Computed values

LaCu2Zn4 (101) surface [#139], 8.0 Å film; MACE-MPA-0 (machine-learned potential); surface energy: 1.0 J/m²
Ti8Al2C3N3 [#156]; GGA-PBEsol; density of states within about 0.4 eV of the Fermi energy: 0.421 states/eV per atom